{"compound": "LaCoIrSn2", "space_group": "P4/nmm", "method": "r²SCAN", "principal EFG component Vzz at the La site [×10²¹ V/m²]": 0.76, "η of the EFG at La": 0.04, "absolute value of the nuclear quadrupole coupling constant of lanthanum [MHz]": 3.79, "highest pure quadrupole resonance frequency of lanthanum [MHz]": 0.813, "principal EFG component Vzz at the Co site [×10²¹ V/m²]": -1.40, "η of the EFG at Co": 0.70}
{"compound": "BaLa2CoS5", "space_group": "No. 140", "method": "r²SCAN", "me* (DOS) [mₑ]": 3.1, "300 K effective density of conduction-band states NC [cm⁻³]": 1.4e+20, "ΔE to next CB (same spin) [eV]": 0.43, "effective mass of holes [mₑ]": 2.0, "hole density-of-states effective mass [mₑ]": 3.8, "Nv at room temperature [cm⁻³]": 1.9e+20}
{"compound": "C10H10Br2HgN6O2", "space_group": "P-1", "method": "r2SCAN+rVV10", "principal EFG component Vzz at the Hg site [×10²¹ V/m²]": -30.9, "η of the EFG at Hg": 0.35, "absolute value of the nuclear quadrupole coupling constant of mercury [MHz]": 289, "highest pure quadrupole resonance frequency of mercury [MHz]": 148}
{"compound": "ZnInGaSeS3", "space_group": "P1", "method": "r²SCAN", "root mean square displacement (RMSD) of Ga along the crystallographic a axis at 298 K [Å]": 0.109, "rms displacement u_rms of Ga along [010] at T = 298 K [Å]": 0.108, "root mean square atomic displacement (Ga, ∥ c, 298 K) [Å]": 0.098, "root mean square displacement (RMSD) of Se along the crystallographic a axis at 298 K [Å]": 0.105, "rms displacement u_rms of Se along [010] at T = 298 K [Å]": 0.100, "root mean square atomic displacement (Se, ∥ c, 298 K) [Å]": 0.110}